CdI2-type hafnium(IV) sulfide / HSE06@PBE / calculated band gap: 1.73 eV; vs observed: band gap 1.9 eV
GeSiCSn (P3m1), -3% (0001) biaxial strain, out-of-plane dimension fixed / optB88-vdW / calculated band gap: 0.00 eV
In2Ga2P3Bi (Cm) / r2SCAN meta-GGA / calculated band gap: 0.00 eV
Fe2BiAsO6 (R3), moments aligned ferromagnetically / PBE+U / calculated band gap: 1.04 eV